A neutral N monovacancy (site 2 of 5) in hafnium zirconium titanium nitride (HfZr3TiN5) in R3m (40 atoms/cell) was studied in DFT-LDA, where its mean outward shift of the defect site's first shell of neighbours equals 0.063 Å and its largest shift of a host atom equals 0.099 Å.
A neutral Se vacancy (site 2 of 3) in Cd5ZnSe3Te3 in Cm (36-atom cell) was studied in r2SCAN meta-GGA, where its mean outward shift of the defect site's first shell of neighbours equals -0.246 Å and its largest shift of a host atom equals 0.806 Å.
A neutral O vacancy (next to 1 Si) in HfZrSiGeO8 in I-4m2 (36-atom cell) was studied in DFT (PBEsol), where its mean outward shift of the defect site's first shell of neighbours equals -0.225 Å and its largest shift of a host atom equals 0.244 Å.
A neutral Si vacancy (site 1 of 2) in HfGe2Si3N8 in C2 (28-atom cell) was studied in r2SCAN meta-GGA, where its mean outward shift of the defect site's first shell of neighbours equals -0.446 Å and its largest shift of a host atom equals 1.701 Å.
A neutral Al monovacancy (site 3 of 5) in Ga3Al5P4Sb4 in R3m (48 atoms/cell) was studied in DFT (PBE), where its mean outward shift of the defect site's first shell of neighbours equals -0.494 Å and its largest shift of a host atom equals 2.077 Å.
A neutral Tl vacancy in Na6TlBi in R-3m (32-atom cell) was studied in DFT (PBEsol), where its mean outward shift of the defect site's first shell of neighbours equals 0.008 Å and its largest shift of a host atom equals 0.199 Å.
A neutral N vacancy in LiRuN in P63mc (under +1.6% of biaxial strain in the (0001) plane (on the ordered crystal's own axes), 24-atom cell) was studied in DFT (PBEsol), where its mean outward shift of the defect site's first shell of neighbours equals -0.062 Å and its largest shift of a host atom equals 0.222 Å.
Within PBE+D3(BJ), a neutral W monovacancy in tungsten molybdenum sulfide (WMoS4) in P-6m2 (24 atoms/cell) is found to have a mean outward shift of the defect site's first shell of neighbours of 0.000 Å and a largest shift of a host atom of 0.078 Å.
Within DFT (PBE), a neutral Ti vacancy (next to 2 C and 4 N) in Ti4CN3 in Cmmm (32-atom cell) is found to have a mean outward shift of the defect site's first shell of neighbours of 0.059 Å and a largest shift of a host atom of 0.089 Å.
Within DFT (PBEsol), a neutral N vacancy (next to 1 Ge and 2 Si) in GeSi5N8 in I-4 (28-atom cell) is found to have a mean outward shift of the defect site's first shell of neighbours of -0.093 Å and a largest shift of a host atom of 0.346 Å.
A neutral Ge antisite on the Si site (next to 1 Ge and 3 Si) in GeSi3 in P3m1 (36-atom supercell at -1.5% (0001) epitaxial strain) was studied in DFT (PBE), where its mean outward shift of the defect site's first shell of neighbours equals 0.042 Å and its largest shift of a host atom equals 0.048 Å.
A neutral Al monovacancy in InAlPSb in Pmm2 (32 atoms/cell) was studied in r2SCAN meta-GGA, where its mean outward shift of the defect site's first shell of neighbours equals -0.214 Å and its largest shift of a host atom equals 0.474 Å.
A neutral Ga vacancy (site 2 of 5) in InGa5P2As4 in P3m1 (36-atom cell) was studied in DFT (PBEsol), where its mean outward shift of the defect site's first shell of neighbours equals -0.273 Å and its largest shift of a host atom equals 0.302 Å.
A neutral Se vacancy in InGaSSe in P-6m2 (32-atom cell) was studied in PBE+D3(BJ), where its mean outward shift of the defect site's first shell of neighbours equals -0.270 Å and its largest shift of a host atom equals 0.278 Å.
Within DFT (PBE), a neutral Bi monovacancy (site 3 of 3) in bismuth vanadium nitride (Bi3V3N8) in Pm (28 atoms/cell) is found to have a mean outward shift of the defect site's first shell of neighbours of 0.155 Å and a largest shift of a host atom of 0.296 Å.
Within DFT (PBE), a neutral N vacancy (next to 3 Mo and 3 Nb) in TiNb2MoN4 in P-6m2 (32-atom cell) is found to have a mean outward shift of the defect site's first shell of neighbours of 0.019 Å and a largest shift of a host atom of 0.059 Å.
A neutral Ge monovacancy (site 5 of 11) in Ge11Si in P1 (24 atoms/cell) was studied in DFT (PBE), where its mean outward shift of the defect site's first shell of neighbours equals -0.115 Å and its largest shift of a host atom equals 0.425 Å.
A neutral Na monovacancy in Na2SeO4 (sodium selenate) in Fddd (28 atoms/cell) was studied in DFT (PBE), where its mean outward shift of the defect site's first shell of neighbours equals 0.130 Å and its largest shift of a host atom equals 0.220 Å.
Within DFT (PBEsol), a neutral Ta monovacancy in YScTa2Ga4As4 in C222 (24 atoms/cell) is found to have a mean outward shift of the defect site's first shell of neighbours of 0.080 Å and a largest shift of a host atom of 0.178 Å.
Within DFT (PBEsol), a neutral N monovacancy (site 3 of 3) in Zr6CN5 in P2/m (24 atoms/cell) is found to have a mean outward shift of the defect site's first shell of neighbours of 0.056 Å and a largest shift of a host atom of 0.057 Å.
Within DFT (PBEsol), a neutral W monovacancy (next to 4 Ge and 6 Si) in WGeSi in Cmmm (36 atoms/cell) is found to have a mean outward shift of the defect site's first shell of neighbours of -0.052 Å and a largest shift of a host atom of 0.104 Å.
A neutral P antisite on the As site in In4PAsSb2 in R3m (32 atoms/cell) was studied in r2SCAN meta-GGA, where its mean outward shift of the defect site's first shell of neighbours equals -0.057 Å and its largest shift of a host atom equals 0.071 Å.
A neutral Li monovacancy in ilmenite-type lithium niobate (40 atoms/cell) was studied in DFT (PBEsol), where its mean outward shift of the defect site's first shell of neighbours equals 0.088 Å and its largest shift of a host atom equals 0.141 Å.
A neutral Zn monovacancy in copper zinc oxide (CuZnO2) in Pmma (32 atoms/cell) was studied in DFT (PBEsol), where its mean outward shift of the defect site's first shell of neighbours equals 0.129 Å and its largest shift of a host atom equals 0.366 Å.
A neutral As monovacancy in In3AsSb2 in P3m1 (24 atoms/cell) was studied in DFT (PBEsol), where its mean outward shift of the defect site's first shell of neighbours equals -0.284 Å and its largest shift of a host atom equals 1.032 Å.
Within DFT (PBE), a neutral Ga antisite on the Pt site in PtGa intermetallic in P213 (32 atoms/cell) (remark: doubtful: the result may have an error that comes from the set-up or the analysis) is found to have a mean outward shift of the defect site's first shell of neighbours of 0.015 Å.
A neutral O monovacancy (next to 2 Ti and 1 V) in hafnium titanium vanadium oxide (HfTi2VO8) in P2/m (24 atoms/cell) was studied in DFT (PBEsol), where its mean outward shift of the defect site's first shell of neighbours equals 0.212 Å and its largest shift of a host atom equals 0.239 Å.
A neutral Mo-on-Be antisite (site 2 of 2) in C14 Be2Mo in P63/mmc (36-atom cell) was studied in DFT (PBEsol) (remark: doubtful: the result may have an error that comes from the set-up or the analysis), where its mean outward shift of the defect site's first shell of neighbours equals 0.123 Å.
Within DFT (PBE), a neutral Ge antisite on the Si site (site 1 of 6) in Ge5Si3 in Cm (32 atoms/cell) is found to have a mean outward shift of the defect site's first shell of neighbours of 0.039 Å and a largest shift of a host atom of 0.050 Å.
A neutral Te monovacancy (site 2 of 2) in InGa3Te2S2 in P3m1 (32 atoms/cell) was studied in PBE+D3(BJ), where its mean outward shift of the defect site's first shell of neighbours equals -0.299 Å and its largest shift of a host atom equals 0.329 Å.
Within DFT (PBE), a neutral O monovacancy (next to 1 Mg and 3 Zn) in magnesium zinc oxide (MgZnO2) in R3m (biaxial ε∥ = +3% in (0001) ({111} in cubic indices), 28 atoms/cell) is found to have a mean outward shift of the defect site's first shell of neighbours of -0.078 Å and a largest shift of a host atom of 0.122 Å.
Within DFT (PBEsol), a neutral vanadium monovacancy in rutile vanadium dioxide (24 atoms/cell) is found to have a mean outward shift of the defect site's first shell of neighbours of 0.119 Å and a largest shift of a host atom of 0.291 Å.